Calculated properties

Sr-doped tetragonal (P42/nmc) ZrO2 with Sr on 9.38% of cation sites and compensating vacancies on 4.69% of O sites (fully relaxed, single Zr29Sr3O61 SQS) was studied in HSE06 on r²SCAN+rVV10 geometries (remark: the same calculation in r2SCAN+rVV10 missed its lab check; the tetragonal cell is distorted, and is tetragonal only on average; nearer to cubic than to tetragonal), where its total energy relative to the ferroelectric orthorhombic phase (Pca21) equals -69.3 meV per formula unit.

Within PBEsol on rescaled r²SCAN geometries, a free-standing 0.95 nm diameter [110] nanowire of MoSi2 [I4/mmm] (24 atoms per repeat, as Mo8Si16) (remark: this method missed its lab check on elements' work functions; partly reconstructed from the ideal cut) is found to have an electron work function of 4.43 eV.

Within r²SCAN on r²SCAN+rVV10 geometries, a surface Cu atom (bonded to 9 Cu, and to C of the adsorbate; 0.1 Å above the adsorbate-free surface's top heavy atom; one of 2 alike) beside reacted MgCp2 (split into C5H5Mg (on Cu) and C5H5 (on Cu)) on clean Cu(111) surface (coverage = 1.14/nm2) (remark: other products may be lower) is found to have an atoms-in-molecules (AIM) charge on Cu in the ground state of 0.12 e and a QTAIM charge of Cu in the presence of the core hole, including the hole's charge of 0.61 e.

Y at an interstitial site in diamond cubic Si (net charge +1, S = 1 spin state, roughly trigonal (C_3v)) was studied in HSE06 (remark: the ground state is unsure), where its total spin population on the Si atoms equals 1.66 electrons and its total spin population on the Y atoms equals 0.34 electrons.